- HfZrO4 (P21), (100) facet, t_film = 10.1 Å: GGA-PBE ionization potential 7.16 eV
- Ga5AsSb4 (Imm2), (100) surface, 6.5 Å film: WC ionization potential 4.64 eV
- In2AlAs2Sb (Imm2), (010) facet, t_film = 6.4 Å: r²SCAN ionization potential 4.86 eV
- K2NiAs2 (Cmcm), (100) surface, 6.4 Å film: LDA ionization potential 2.04 eV